Computed values

With rev-vdW-DF2, we obtain for RuO4 on the bare rhodium (111) surface (intact molecule, surface coverage 1.01 nm^-2) (remark: partly dissociated, with a bond stretched by over 18%; at best metastable, as a reacted form is lower in r2SCAN+rVV10) a min. d(Ru–Rh), adsorbate Ru to surface Rh of 2.41 angstrom. With PBE0-D3(BJ)/SMD//B3LYP-D4 with no outer waters, we obtain for the conversion of [Hf(HO2)(OH)3(H2O)2] to [Hf(HO2)2(OH)2(H2O)2] in water with uptake of H2O2 and release of H2O (ligand, in any protonation state: peroxide) (remark: not checked against measurements, and ωB97M-V/SMD's mean absolute error on binding constants is 8.1 log units) a logarithm of the equilibrium constant (log_10 K) at 25 °C of -0.5. With B3LYP-D4/C-PCM with 12 explicit outer waters, we obtain for the uncharged aqueous species [CrO2(O2)(H2O)] (roughly trigonal bipyramidal, singlet, ligand bound by 2 O; ligand, in any protonation state: peroxide) an average Cr–O(ligand) bond length of 1.833 angstrom, an average Cr–O distance to the oxo ligands of 1.574 angstrom, a mean Cr–O(aqua) distance of 1.912 angstrom, a number of solute–H···OH₂ hydrogen bonds to the outer waters of 2 and a count of accepted hydrogen bonds from outer-sphere water of 4. With scalar-relativistic r2SCAN, we obtain for an isolated pair of neutral Se and Y atoms (lowest electronic state found, classical scattering by the repulsive part of the potential, Se striking Y at rest, by laboratory energy) (remark: not checked against measurements) a nuclear stopping cross-section εn at an incident energy of 189 eV of 442 eV Å², a nuclear stopping cross-section εn at an incident energy of 566 eV of 805 eV Å², a nuclear stopping cross-section εn at an incident energy of 1888 eV of 1410 eV Å² and a nuclear stopping cross-section εn at an incident energy of 5665 eV of 2240 eV Å². With transition-state theory on optB88-vdW//r2SCAN+rVV10, we obtain for tricarbonyl(trimethylenemethane)ruthenium adsorbed on a full inhibitor layer of HCOOH (bound by HCOOH → CHO2* + ½ H2; 7.6 per nm²), less one molecule per cell, on clean Ru(0001) (supercell area of 1.57 nm²) (remark: not checked against measurements; the inhibitors move aside, over an unknown barrier; with estimated vibrations) an Arrhenius desorption activation energy of the intact molecule at 250 °C of 0.80 eV, a log10 of the molecular desorption rate constant in s⁻¹ at 150 °C of 8.6, a log10 of the molecular desorption rate constant in s⁻¹ at 250 °C of 10.5 and a log10 of the molecular desorption rate constant in s⁻¹ at 350 °C of 11.7. With r2SCAN, we obtain for rhombohedral lithium niobate (R3c) (LiNbO3-type crystal, [10-10] tensile test, cell otherwise free to relax) a lateral strain in the [-12-10] direction at 1% elongation of -0.3 %, a lateral strain in the [-12-10] direction at 2.5% elongation of -0.6 %, a lateral strain in the [-12-10] direction at 5% elongation of -1.1 %, a lateral strain in the [-12-10] direction at 7.5% elongation of -1.5 %, a lateral strain in the [-12-10] direction at 8.8% elongation of -1.6 % and a lateral strain in the [-12-10] direction at 10% elongation of -1.5 %. Calculations on Cr incorporated on the Si sublattice (Cr_Si) in 4H-silicon carbide (P6_3mc) (4H polytype, charge -1, spin 3/2, on the quasi-cubic site of Si, about Cs symmetry, nucleus: C with 3 Si at 1.82 to 1.85 Å and 1 Cr at 2.03 Å, 2.03 Å from the atom with the most spin) with r2SCAN on HSE06 geometries (remark: in a test radical the isotropic part was over 25% off the all-electron value) yield a ¹³C isotropic hyperfine parameter a_iso of -8.70 MHz and an anisotropic ¹³C HFC A_aniso (A∥ = A_iso + 2A_aniso) of 1.61 MHz. With HISS, we obtain for a substitutional fluorine impurity (F_O) in amorphous In-Ga-Zn-O of composition In:Ga:Zn = 3:2:1 (at the oxygen site bound to gallium at 1.86 and 1.95 Å and to indium at 2.15 Å before defect formation) (remark: a learned potential made the glass; not checked against measurements; one site in one model; includes a lasting rearrangement of the glass) a (+1/-1) level's depth below the conduction band minimum of -0.70 eV.